Calculated properties

Mg2HgZn2Te5 (space group R3m) by PBEsol+D3(BJ) -> volume 30 Å³ per atom
NbTa3 (space group P42/mmc, tetragonal) by HSEsol+SOC -> electronic density of states near the Fermi level (within about 0.2 eV) 0.615 states/eV per atom
LaTi2Ni (space group P4/mmm, tetragonal) by PET-OMat-S (machine-learned potential) -> Voigt–Reuss–Hill shear modulus 34.75 GPa, Young's modulus (Voigt–Reuss–Hill average) 89.49 GPa, elastic stiffness constant C11 122.6 GPa, elastic stiffness constant C12 45.97 GPa, elastic stiffness constant C13 43.95 GPa, elastic stiffness constant C33 119.2 GPa
YScIn2N4 (space group P4mm, tetragonal), -3% [001] uniaxial strain by HSE06 -> calculated energy gap 1.5 eV
CaMg2Hg2 (space group I4/mmm) by LDA -> electronic density of states near the Fermi level (within about 0.2 eV) 0.521 states/eV per atom
Ir2CuNiAl4 (space group C222, orthorhombic) by r2SCAN-L -> formation energy from the elements -0.7 eV/atom
WMoN (space group P4/nmm, tetragonal) by PBEsol -> volume 12 Å³ per atom
AgCuIn2Te4 (space group I-42m, tetragonal) by PBEsol -> Voigt–Reuss–Hill shear modulus 17.06 GPa, Young's modulus (Voigt–Reuss–Hill average) 45.74 GPa, elastic stiffness constant C11 62.04 GPa, elastic stiffness constant C12 40.97 GPa, elastic stiffness constant C13 40.84 GPa, elastic stiffness constant C33 61.38 GPa
SbSeH (space group P-1, triclinic) by HSE06 -> calculated energy gap 0.0 eV
NaLuO2 (space group P63/mmc, hexagonal) by PBEsol -> lowest ω_opt(Γ) (< 0 if imaginary) 31.12 cm^-1, average lattice thermal conductivity at 300 K 8.961 W/m-K, κL perpendicular to c at 300 K 11.17 W/m-K, c-axis lattice thermal conductivity at 300 K 4.547 W/m-K, orientation-averaged phonon thermal conductivity at 300 K for isotopically pure material 8.964 W/m-K
MgScNO (space group Pmma, orthorhombic) by DD-RSH-CAM -> calculated smallest direct gap 3.979 eV
MoRhNi (space group P63/mmc, hexagonal) by LDA+SOC -> calculated energy gap 0.0 eV